Crystal; Space group; Case; Theory; Remark; Result
Lu2FeCoC2; Pmmm; double counting: fixed, bands: r2scan, kelvin: 600; r2SCAN+DMFT at 600 K with a fixed double counting; -; magnetic-ion contribution to the states at the poorer edge of the DMFT gap (0 if there is no gap or a wide band sets it) 0.00 %
F4 Rh3; P1; -; r2SCAN; the magnetic order is undecided; "largest local moment 1.22 μB; FM stabilisation energy against the most favourable competing order -3 meV per magnetic atom"
Sb4 Sc2 V3; Cm; -; r2SCAN+rVV10; -; net magnetic moment μ 0.0 μB/atom
La1 O2 Zr1; P2/c; -; r2SCAN; -; "D_calc 6.08 g/cm^3; energy above the convex hull of competing phases 111 meV atom⁻¹; cohesive energy 6.76 eV per atom; N(E_F) 0.23 per eV per atom"